Simulation summary

We ran r2SCAN on LaZrPd2Sb2 (space group P-3m1) and found that its electrons per atom (filled shells, La 5d) is 2.2, its band centre from the Fermi level (filled shells, La 5d) is -2.65 eV, its electrons per atom (filled shells, La 4f) is 0.2, its band centre from the Fermi level (filled shells, La 4f) is -1.66 eV, its electrons per atom (filled shells, Zr 4d) is 3.0 and its band centre from the Fermi level (filled shells, Zr 4d) is -2.70 eV.

We ran r2SCAN on tetragonal Ba2CuPd4Sb3 (space group P-4m2, #115) and found that its mean Bader charge (Ba) is 1.29 e, its mean Bader charge (Pd) is -0.60 e, its mean Bader charge (Cu) is 0.04 e and its mean Bader charge (Sb) is -0.08 e.

We ran r2SCAN on monoclinic In3Na4O24ScSi8 (space group C2, #5) and found that its mean Bader basin volume (Na) is 8.3 Å³, its mean Bader basin volume (Sc) is 8.3 Å³, its mean Bader basin volume (In) is 11.2 Å³, its mean Bader basin volume (Si) is 2.8 Å³ and its mean Bader basin volume (O) is 15.3 Å³.

We ran r2SCAN on cubic NbO6Ra2Sc (space group Fm-3m, #225) and found that its electrons per atom (filled shells, Sc 3d) is 1.2, its band centre from the valence band top (filled shells, Sc 3d) is -2.27 eV, its electrons per atom (filled shells, Nb 4d) is 2.6, its band centre from the valence band top (filled shells, Nb 4d) is -3.10 eV, its electrons per atom (filled shells, O 2p) is 5.1 and its band centre from the valence band top (filled shells, O 2p) is -1.67 eV.

When beta-cesium lead bromide is calculated with r2SCAN+rVV10, the band centre from the valence band top (filled shells, Br 4p) is -2.30 eV.

When trigonal Al2CaMgPd2 (space group P-3m1, #164) is calculated with r2SCAN, the quadrupole coupling size (Mg) is 4.32 MHz, the highest NQR line (Mg) is 1.30 MHz, the field gradient Vzz (Pd) is 3.13 ×10²¹ V/m², the field gradient's asymmetry (Pd) is 0.00, the quadrupole coupling size (Pd) is 49.9 MHz and the highest NQR line (Pd) is 15.0 MHz.

We ran r2SCAN+rVV10 on orthorhombic SSe2Tl4 (space group Cmcm, #63) and found that its field gradient Vzz (Se) is 24.6 ×10²¹ V/m², its field gradient's asymmetry (Se) is 0.32, its field gradient Vzz (S) is -10.5 ×10²¹ V/m², its field gradient's asymmetry (S) is 0.95, its quadrupole coupling size (S) is 17.5 MHz and its highest NQR line (S) is 10.0 MHz.

We ran r2SCAN on CaLa2In2 (space group P4/mbm) and found that its log moment slope with log volume is -0.66 and its hydrostatic bulk modulus is 43.4 GPa.

We ran r2SCAN on tetragonal Ni2RhSc3 (space group P4/mmm, #123) and found that its absorption of a small sphere in water (400 to 700 nm) is 21 μm²/μm³ and its absorption of a small sphere in water (700 to 1350 nm) is 7.3 μm²/μm³.

When rhombohedral ScY2 (space group R3m, #160) is calculated with r2SCAN, the magnetisation is 0.008 T and the spin polarisation at Fermi level is -21 %.

When monoclinic C6H14CuN2O6 (space group P21, #4) is calculated with r2SCAN+rVV10, the mean spins with what they induce (Cu) is 1 μB.

We ran r2SCAN+rVV10 on orthorhombic Co2TaTe2 (space group Pnma, #62) and found that its net moment is 0.0 μB per atom.

We ran r2SCAN on hexagonal In4Sc5 (space group P63/mcm, #193) and found that its energy of formation is -0.5 eV per atom.

When tetragonal Cu2Gd2In (space group P4/mbm, #127) is calculated with r2SCAN, the shear modulus is 37.2 GPa, the Young's modulus is 95.8 GPa, the Poisson ratio is 0.29, the density is 8.56 g/cm³, the hydrostatic bulk modulus is 74.9 GPa and the universal anisotropy index is 0.57.

When tetragonal CaPt4Y3 (space group I4/mmm, #139) is calculated with r2SCAN, the interband ε2 (0.5 eV) is 16, the interband ε2 (0.75 eV) is 5.0, the interband ε2 (1 eV) is 3.1, the interband ε2 (1.25 eV) is 7.6, the interband ε2 (1.5 eV) is 14 and the interband ε2 (2 eV) is 12.

We ran r2SCAN + spin-orbit coupling on Fe3Co4Zn (space group P4/mmm) and found that its orbital moments (spins along c, Co) is 0.056 μB and its orbital moments (spins along a, Co) is 0.060 μB.

We ran r2SCAN+U+rVV10 on trigonal Cl6MnNaRb (space group P312, #149) and found that its mean Bader charge (Rb) is 0.89 e, its mean Bader charge (Na) is 0.88 e, its mean Bader charge (Mn) is 1.69 e and its mean Bader charge (Cl) is -0.58 e.

When tetragonal CrO6RhSn (space group P42nm, #102) is calculated with r2SCAN+U, the states at the Fermi level per eV per atom of its element (Cr 3d) is 0.12, the states at the Fermi level per eV per atom of its element (Rh 4d) is 0.12, the states at the Fermi level per eV per atom of its element (Sn 5s) is 0.002, the states at the Fermi level per eV per atom of its element (Sn 5p) is 0.002 and the states at the Fermi level per eV per atom of its element (O 2p) is 0.040.

We ran r2SCAN on orthorhombic AuIn4PtSr2 (space group Amm2, #38) and found that its mean interband ε2 from 800 to 2500 nm is 30.

We ran r2SCAN on cubic AgMg3Se4 (space group Pm-3m, #221) and found that its energy of formation is -1.1 eV per atom.

When tetragonal Pd4Zn5Zr (space group P4/mmm, #123) is calculated with r2SCAN (remark: elastically unstable), the elastic constant (C11) is 150 GPa, the elastic constant (C12) is 155 GPa, the elastic constant (C13) is 128 GPa, the elastic constant (C33) is 191 GPa, the elastic constant (C44) is 79.2 GPa and the elastic constant (C66) is 86.3 GPa.

We ran r2SCAN on monoclinic Al4CuGa (space group C2/m, #12) and found that its electrons per atom (filled shells, Al 3p) is 2.1 and its band centre from the Fermi level (filled shells, Al 3p) is -4.66 eV.

When trigonal Cs2I6LiRh (space group P-3m1, #164) is calculated with r2SCAN+rVV10, the energy of formation is -1.1 eV per atom.

When monoclinic HRb2SbZn (space group P21/m, #11) is calculated with r2SCAN+rVV10, the electrons per atom (filled shells, Rb 4p) is 6.0, the band centre from the valence band top (filled shells, Rb 4p) is -11.69 eV, the electrons per atom (filled shells, Zn 3d) is 10, the band centre from the valence band top (filled shells, Zn 3d) is -6.75 eV, the electrons per atom (filled shells, Sb 5s) is 1.8 and the band centre from the valence band top (filled shells, Sb 5s) is -7.98 eV.